formula & space group & system & method & remark & density of states within about 0.4 eV of the Fermi level [states/eV per atom] \\
\hline
Ag$_2$InSn & P4/mmm & neutral Sn monovacancy (V$_\text{Sn}$), 32-atom supercell & DFT-PBEsol & - & 0.341 \\
In$_2$CTe & R3m & Sb-on-Te substitution (Sb$_\text{Te}$), sublattice concentration 1/7 & DFT-PBEsol & - & 0.131 \\
Ga$_3$AsSb$_2$ & P3m1 & neutral Ga monovacancy (V$_\text{Ga}$) (next to 4 Sb), 24-atom supercell & DFT-PBE & doubtful & 0.313 \\
Mo3ReS8 & #44 & neutral vacancy on the S sublattice (V_S) (site 4 of 4), periodic cell with 24 atoms & PBE+D3(BJ) & - & 0.192 \\
Au5Sn & R32 & - & DFT-r2SCAN & - & 0.275 \\
Co$_3$Ni$_5$Ge$_5$Si$_3$ & Pm & - & DFT-PBE & - & 0.379 \\
divanadium hydride & I4$_1$/amd & Ni-on-vanadium substitution (Ni$_\text{V}$), x_Ni = 6.25% & DFT-PBEsol & - & 0.663 \\
WSiGe & Cmmm & Sn-on-Ge substitution (Sn$_\text{Ge}$), x_Sn = 8.33% & DFT (LDA) & - & 0.201 \\
Bi2Te3-type indium sesquitelluride & - & Bi-on-Te substitution (Bi$_\text{Te}$) (6-fold site), x_Bi = 16.7% & PBE+D3 & - & 0.417 \\
iron tetraboride & Pnnm & C-on-B substitution (C$_\text{B}$) (7-fold site), x_C = 12.5% & DFT-PBEsol & - & 0.475 \\
Al$_2$NP & C222 & S-on-P substitution (S$_\text{P}$), at a (110) biaxial strain of +0.8% (ordered structure's axes), site fraction 1/8 & PBE+D3(BJ) & - & 0.061 \\
ZrNbN$_2$ & P$\bar{6}$m2 & - & AM05 & - & 0.390 \\